Computed values

Calculations on C_Si with additional H in the near-interface region of SiO2/4H-SiC(11-20) (6.8 Å into the 4H-SiC from interface 1) with HISS (remark: one site in one model; shallow levels aren't counted) yield a most stable defect charge state at the valence-band edge of 4H-SiC of 1 e and a stable charge state at the CBM of 4H-SiC of -1 e.